{"compound": "Cu", "space_group": "Fm-3m, no. 225", "system": "(111) cleavage through a layer of substitutional Li on Cu sites, 1 Li per 4 primitive in-plane unit cells (planar density 4.52 × 10¹⁴ cm⁻²), electrically neutral cell, fracture plane between layers initially 2.06 Å apart", "method": "PBEsol on rescaled r2SCAN geometries", "remark": "the same calculation in r2SCAN missed its lab check", "change in relaxed cleavage energy per lithium atom (energy of segregation from the crystal to the cleaved surface, negative means embrittlement) [eV]": -0.39, "change in relaxed work of separation ΔW_sep/W_sep,0 relative to the pure crystal [%]": -8.7}
{"compound": "Si", "space_group": "Fd-3m, no. 227", "system": "brittle cleavage on a (111) plane containing an interstitial lithium layer, 1 Li per 4 primitive in-plane unit cells (planar density 1.95 × 10¹⁴ cm⁻²), electrically neutral cell, fracture plane between layers initially 2.36 Å apart", "method": "r2SCAN+rVV10 on r2SCAN geometries", "remark": "not checked against measurements; may depend on the slab's thickness; less certain, as the guest may lift the face's reconstruction", "change in relaxed cleavage energy per lithium atom (energy of segregation from the crystal to the cleaved surface, negative means embrittlement) [eV]": -1.32, "change in relaxed work of separation ΔW_sep/W_sep,0 relative to the pure crystal [%]": -12.5, "ideal work of separation to form two relaxed surfaces [J/m2]": 2.89}
{"compound": "Co", "space_group": "P63/mmc, no. 194", "system": "(0001) cleavage through a layer of substitutional Li on Co sites, 1 Li per 4 primitive in-plane unit cells (planar density 4.78 × 10¹⁴ cm⁻²), electrically neutral cell, fracture plane between layers initially 1.98 Å apart", "method": "RPBE on rescaled PBEsol geometries", "remark": "the same calculation in PBEsol missed its lab check", "change in relaxed cleavage energy per lithium atom (energy of segregation from the crystal to the cleaved surface, negative means embrittlement) [eV]": -0.73, "change in relaxed work of separation ΔW_sep/W_sep,0 relative to the pure crystal [%]": -14.0}